DFT results

r²SCAN+rVV10 gives In2Se2S [C2/m] (at 300 K) a frequency below which heat is carried in 100 nm grains (50%) of 40 cm-1 and a frequency below which heat is carried in 100 nm grains (90%) of 95 cm-1. r2SCAN meta-GGA gives Ca2CuZn2As3 [P63/mmc] (at 300 K) a frequency below which heat is carried in 100 nm grains (50%) of 69 cm-1 and a frequency below which heat is carried in 100 nm grains (90%) of 137 cm-1. r2SCAN meta-GGA gives CaZr4(PO4)6 [R-3] a formation energy of -3.02 eV per atom. r²SCAN + SOC gives electrons in terbium disulfide (TbS2) [P21/c] (remark: The undoped crystal's own electrons and holes change the coefficient by 10 μV/K or more up to 10¹⁸ per cm³ at 600 K and up to 10¹⁹ at 900 K, and the second set's often at heavier doping and lower temperature too. Those values hang on the gap, and on giving electrons and holes the same relaxation time. r2SCAN usually makes a gap too narrow. In the DFT code and without spin-orbit coupling, HSE06 gives these bands a gap of 1.06 eV) a Seebeck coefficient at 600 K (doping 1e+18 per cm³) of -440 μV/K, a Seebeck coefficient at 600 K (doping 1e+19 per cm³) of -265 μV/K and a Seebeck coefficient at 600 K (doping 1e+20 per cm³) of -101 μV/K. r2SCAN meta-GGA gives Ba2SrB6O12 [R-3c] an electronic permittivity of 2.67, an ionic permittivity of 4.20, a refractive index of 1.63, a birefringence of 0.122, a reflectance below the gap of 0.058 and an electronic polarisability of 23.7 Å³ per formula unit. r²SCAN + SOC gives AgCuAl2Se4 [I-42m] (remark: The undoped crystal's own electrons and holes change the coefficient by 10 μV/K or more up to 10¹⁸ per cm³ at 900 K, and the second set's often at heavier doping and lower temperature too. Those values hang on the gap, and on giving electrons and holes the same relaxation time. r2SCAN usually makes a gap too narrow. HSE06 gives these bands a gap of 1.68 eV) a undoped carriers of each sign (600 K) of 9.6e+14 per cm³ and a undoped carriers of each sign (900 K) of 6.8e+16 per cm³. r2SCAN meta-GGA gives BaZn(SeO3)2 [P21/c] a percent change of axes for 1 percent of volume (a) of 0.16, a percent change of axes for 1 percent of volume (b) of 0.56 and a percent change of axes for 1 percent of volume (c) of 0.17. r2SCAN meta-GGA predicts that La2Te4O11 [C2/c] (at 600 K) has a lattice thermal conductivity within one 100 nm grain (a) of 1.3 W/(m K), a lattice thermal conductivity within one 100 nm grain (b) of 0.92 W/(m K) and a lattice thermal conductivity within one 100 nm grain (c) of 0.98 W/(m K). r2SCAN meta-GGA predicts that rubidium iodate (RbIO3) [R3m] has an elastic constant (C11) of 52.0 GPa, an elastic constant (C12) of 17.2 GPa, an elastic constant (C13) of 16.6 GPa, an elastic constant (C33) of 37.4 GPa, an elastic constant (C44) of 18.3 GPa and an elastic constant (C14) of 0.4 GPa. r2SCAN meta-GGA predicts that TbPtSb [F-43m] has an elastic constant (C11) of 180 GPa, an elastic constant (C12) of 73.5 GPa and an elastic constant (C44) of 52.5 GPa. r²SCAN + SOC gives electrons in Sn(SO3)2 [P21/c] a Seebeck coefficient at 300 K (doping 1e+18 per cm³) of -542 μV/K, a Seebeck coefficient at 300 K (doping 1e+19 per cm³) of -346 μV/K, a Seebeck coefficient at 300 K (doping 1e+20 per cm³) of -164 μV/K and a Seebeck coefficient at 300 K (doping 1e+21 per cm³) of -46 μV/K. HSE06 + SOC gives electrons in copper cadmium germanium selenide (Cu2CdGeSe4) [Pc] a highest power factor over relaxation time (with a coefficient of at least 100 microvolt per K, 300 K) of 1.2 ×10¹⁰ W/(m K² s) and a highest power factor over relaxation time (with a coefficient of at least 100 microvolt per K, 600 K) of 3.4 ×10¹⁰ W/(m K² s).